1. (101̄0)-oriented Ti₂Ga surface (space group P6₃/mmc), 7.8 Å film: vdW-DF-C09 (remark: doubtful: it includes the strain energy of another functional's geometry) surface energy σ 2.6 J/m^2
2. D019 MgCd3 (space group P63/mmc), (0001) surface, 7.6 Å film: r2SCAN meta-GGA (remark: doubtful: it includes the strain energy of another functional's geometry) surface energy σ 0.5 J/m^2
3. ZnBi (space group Pbca), (001) surface, 12.3 Å film: r2SCAN meta-GGA (remark: doubtful: it includes the strain energy of another functional's geometry) surface energy σ 0.3 J/m^2
4. (100)-oriented LaOs₂Si₂ surface (space group I4/mmm), 6.3 Å film: DFT (PBEsol) surface energy σ 2.4 J/m^2